1. tetragonal silver aluminum telluride (P-4m2): r²SCAN net moment 0.00 μB per atom
2. monoclinic B2Fe5 (C2/c): r²SCAN density 7.31 g/cm³, energy above competing phases 63 meV/atom, cohesive energy 5.25 eV/atom, states at Fermi level 0.46 per eV per atom
3. Co2RuSn (Fm-3m): r²SCAN energy of formation 0.13 eV per atom
4. cubic lithium tetracyanoborate (P-43m): r²SCAN elongation of the equilibrium shape 1, flatness of the equilibrium shape 1, share of the equilibrium shape on its main form of face 94 %, mean surface energy of the equilibrium shape 0.25 J/m², formation energy of a 5 nm particle 0.008 eV per atom, sphericity of the equilibrium shape 0.92